Simulation summary

Crystal  Space group  Method  Volume [Å³/atom]
Rb2MnBr5  P4/mmm  r2SCAN+U  36
Pb₃Pd₂Y₁₂  I4/mmm  DFT-r2SCAN  29
MoVKO₆  Cm  r2SCAN+rVV10  14
RhFeF₆  R3̄  DFT-r2SCAN  12
Fe₃CuY₄O₁₂  P1̄  r2SCAN+U  11
Ni₃Na₅F₁₈  P312  r2SCAN+U  12
AlKSiS₄  I4̄  DFT-r2SCAN  26
BaHF₃  P4₂/mnm  r2SCAN+rVV10  14